Computed values

When SnNi3 (P63/mmc) is measured, the formation enthalpy is -97.3 kJ/mol (298 K). PET-OMat-S (machine-learned potential) gives SnNi3 (#139) a formation energy of -0.16 eV per atom.
In the lab, Bi2S3 (Pnma) shows a formation enthalpy of -143.1 kJ/mol, or -0.2966 eV/atom (orthorhombic, 298 K). MS1 predicts that stibnite-type bismuth sulphide (remark: doubtful: it includes the strain energy of another functional's geometry) has a formation energy of -0.28 eV per atom.
r2SCAN gives Al4InSc3N8 (#6) a formation energy of -1.47 eV per atom.
r2SCAN+rVV10 gives GaNi2Zr2Sb (#122) a formation energy of -0.80 eV per atom.
HSE06 gives SnMnSe4 (#10) (remark: doubtful: it includes the strain energy of another functional's geometry) a formation energy of -0.41 eV per atom.
PBEsol gives Ca2C2At (C2/c) a formation energy of -0.52 eV per atom.
HSE06 predicts that CdZn2Co6Si3 (#65) has a formation energy of -0.04 eV per atom.
PBEsol gives Ga3CoHf3 (#12) a formation energy of -0.54 eV per atom.
r2SCAN+D3(BJ) gives SnCsTe2S (#2) (remark: doubtful: it includes the strain energy of another functional's geometry) a formation energy of -0.72 eV per atom.
SevenNet-l3i5 (machine-learned potential) predicts that InPbCsCl6 (#149) has a formation energy of -1.40 eV per atom.
rev-vdW-DF2 gives Al2SnI6 (R3) a formation energy of -0.85 eV per atom.
mBEEF predicts that Ta2CN (#36) (remark: doubtful: it includes the strain energy of another functional's geometry) has a formation energy of -0.69 eV per atom.
r2SCAN+rVV10 gives Ba2RhNi (R3m) a formation energy of -0.15 eV per atom.
r2SCAN predicts that Nb2Te3 (#11) has a formation energy of -0.53 eV per atom.
LDA gives AlGa3N2As2 (#8) (remark: doubtful: it includes the strain energy of another functional's geometry) a formation energy of -0.35 eV per atom.
optB88-vdW gives Zn2RbBO3Cl2 (#155) (remark: doubtful: it includes the strain energy of another functional's geometry) a formation energy of -2.07 eV per atom.